Crystal & Symmetry & Case & Method & Remark & Energy relative to the I4mm order with 100% unlike pairs [meV/atom] \\
\hline
CoPtNi2Si4 & Amm2, No. 38 & Amm2 atomic arrangement with 60% mixed pairs & LAK & doubtful: it includes the strain energy of another functional's geometry & 0.068 \\